First-principles data

- YbYS3 (Cmcm): r2SCAN meta-GGA volume 22.3 Å³ per atom
- Sr5PdAg2 (Pbam): r2SCAN meta-GGA volume 35.4 Å³ per atom
- C12H21NO (P-1): r²SCAN+rVV10 volume 7.9 Å³ per atom
- SrBi2S4 (Cmcm): r²SCAN+rVV10 volume 26.0 Å³ per atom
- orthorhombic Zn₈Sc₃ (Immm): r2SCAN meta-GGA volume 16.6 Å³ per atom
- orthorhombic IrCo₂Zr₃ (Cmmm): r2SCAN meta-GGA volume 17.1 Å³ per atom
- cubic RhNi₄Sc (F4̄3m): r2SCAN meta-GGA volume 12.5 Å³ per atom
- tetragonal Bi₂La₂Ba₂P (I4/mmm): r²SCAN+rVV10 volume 39.7 Å³ per atom
- monoclinic In₂Tl₃RbBr₆ (C2/m): r²SCAN+rVV10 volume 36.3 Å³ per atom
- rhombohedral NpAc₃Na₄S₈ (R3̄m): r²SCAN+rVV10 volume 26.1 Å³ per atom
- orthorhombic CoVNb (Imma): r2SCAN meta-GGA volume 13.8 Å³ per atom
- orthorhombic Pd₂Ni₅V (Pbam): r2SCAN meta-GGA volume 11.9 Å³ per atom
- tetragonal ThCu₂Bi₂O₄Te₂ (I4/mmm): r2SCAN meta-GGA volume 18.2 Å³ per atom
- tetragonal MnCs₃H₅ (I4/mcm): r2SCAN meta-GGA volume 24.2 Å³ per atom
- monoclinic CePb₃Tl₂Se₆ (C2/m): r²SCAN+rVV10 volume 29.6 Å³ per atom
- tetragonal RhMnTa₂ (P4/mmm): r2SCAN meta-GGA volume 15.8 Å³ per atom
- cubic CdHo (Pm3̄m): r2SCAN meta-GGA volume 25.4 Å³ per atom
- rhombohedral Au₂Pd₆BP (R3̄): r2SCAN meta-GGA volume 15.1 Å³ per atom
- monoclinic Ga₈Cu₂Ni (C2/m): r2SCAN meta-GGA volume 15.5 Å³ per atom
- tetragonal Pt₄Co₅ (I4/mmm): r2SCAN meta-GGA volume 13.0 Å³ per atom
- tetragonal Al₄Ni₁₅Sb (P4/mmm): r2SCAN meta-GGA volume 11.3 Å³ per atom
- monoclinic Au₃Pd₄Sb₂ (C2/m): r2SCAN meta-GGA volume 17.4 Å³ per atom
- cubic Al₂NiV₃C (Fd3̄m): r2SCAN meta-GGA volume 11.9 Å³ per atom
- La4Mn3Sb8 (I-42m): r²SCAN+rVV10 volume 27.8 Å³ per atom
- monoclinic SnZn₂La₈ (C2/m): r2SCAN meta-GGA volume 31.5 Å³ per atom
- tetragonal Zn₄Pd₅Fe (P4/mmm): r2SCAN meta-GGA volume 13.9 Å³ per atom
- hexagonal HfBaAs₂ (P6₃/mmc): r²SCAN+rVV10 volume 26.0 Å³ per atom
- tetragonal ordered Hf₀.₅Zr₁.₅Pd (P4mm): r2SCAN meta-GGA volume 19.8 Å³ per atom
- orthorhombic SnAuLaTe₃ (Cmcm): r²SCAN+rVV10 volume 30.7 Å³ per atom
- monoclinic C₁₃H₁₁N₃O₃S (C2): r²SCAN+rVV10 volume 9.7 Å³ per atom
- triclinic Ti₅Li₇O₁₂ (P1): r²SCAN+U volume 9.1 Å³ per atom
- monoclinic CsSbCl₆ (C2/c): r²SCAN+rVV10 volume 28.9 Å³ per atom